DFT results

Formula & Symmetry & System & Theory & Remark & Result \\
\hline
amorphous gallium-zinc oxide (1:1 Ga:Zn) & - & Zn atom (bonded to 4 O; 3.73 Å from the defect) at an O vacancy holding one H (charge -1; as H on metal; the missing O was bonded to 2 Ga and 2 Zn; nearest metals Ga at 1.1 Å, Ga at 1.7 Å, Zn at 2.3 Å, Zn at 2.4 Å and Zn at 3.5 Å) & LAK on r²SCAN geometries & such values missed their lab check; a learned potential made the glass; metals trap two of the electrons & ⁶⁷Zn quadrupole coupling C_Q (eQV_zz/h) -15.1 MHz \\
NH2* + O* → NH* + OH* reaction on the tetragonal polymorph of MoSi2, (110) surface, Mo/Si-terminated & - & - & optB88-vdW//rev-vdW-DF2 & not checked against measurements & reaction energy with each species adsorbed separately 0.17 eV \\
decomposition of *Al(CH3)3 to *Al(CH3)2 and *CH3 on (CH3)3CN-modified Mo(110) ((CH3)3CN coverage 2.9 nm⁻²) & - & supercell area of 1.75 nm² & rev-vdW-DF2 & - & d_TS(Al-C), breaking bond 2.25 Å; magnitude of the imaginary vibrational wavenumber at the saddle point, slab kept rigid 148 1/cm; net atomic Bader charges summed over the adsorbate in the transition state -0.27 e; ΔZPE‡ (forward) -0.03 eV \\
bare Pd(111) & - & surface Pd atom (bonded to 9 Pd, and to Si of the adsorbate; level with the adsorbate-free surface's top heavy atom) beside the adsorbed product of the step SiH4 → SiH3* + H*, coverage 0.95 per nm² & RPBE ΔSCF on r²SCAN+rVV10 geometries & its lab check passed, but had no case like this; the product may have lower forms & Pd 3d5/2 core-level binding energy relative to E_F (calibrated against one experimental peak) 335.73 eV; Pd 3d5/2 BE shift from the substrate signal 0.64 eV \\
clean (110) facet of In0.5Ga0.5As & - & etch step *GaF + HF(g) → *GaF-F + H (on 1 As) (HF splitting its H-F bond; once the site has reacted with 1 HF), cell area 1.46 nm² & r²SCAN+rVV10 & the alloy is an ordered stand-in; charges from the smooth valence density & total Bader charge Q of the gas-derived atoms in the TS structure -0.39 e; net Bader charge on the atoms originating from the gas, with the products adsorbed -0.94 e \\
wurtzite GaN & P63mc & Zn on Ga's site next to a vacancy of N, net spin 1 μB at charge +1 and 0 μB at charge 0 & DD-r²SCAN & one charge is never the lowest (negative U); such values missed their lab check & vertical photoluminescence energy for electron capture at charge +1 1.58 eV; vertical absorption energy for exciting an electron from the defect at charge 0 to the conduction band 3.43 eV; E_em for hole capture at q = 0 (vertical, if radiative) 0.26 eV; Franck-Condon photoionization energy for hole release from charge +1 2.11 eV \\
interstitial H in amorphous In-Ga-O with an In/Ga atomic ratio of 1/1 & - & simulation cell of 180 atoms, sample ID 5 & r²SCAN + transition-state theory & a learned potential made the glass; the activation energy is too high, to judge by measurements & activation energy of the defect diffusion coefficient, charge +1, 100–400 °C 1.06 eV; log10 D_0 (cm²/s), q = +1, 100–400 °C -1.7 \\
anatase-type TiO2 doped with 1 Ti-site V and 1 O-site N per 16 formula units & - & energetically preferred among sampled configurations, mechanically free & LDA & the same calculation in r2SCAN+rVV10 missed its lab check; these methods wrongly put other TiO2 phases below rutile & energy relative to rutile -29.3 meV per formula unit \\